Computed values

| Crystal | Symmetry | Theory | Remark | Mixing enthalpy with respect to Fm$\bar{3}$m Ba$_{2}$CrNbO$_{6}$ and Fm$\bar{3}$m Sr$_{2}$CrNbO$_{6}$ [meV/atom] |
|---|---|---|---|---|
| BaSrCrNbO6 | F-43m | PBEsol+SOC | not the ground state; doubtful: it includes the strain energy of another functional's geometry | 5.164 |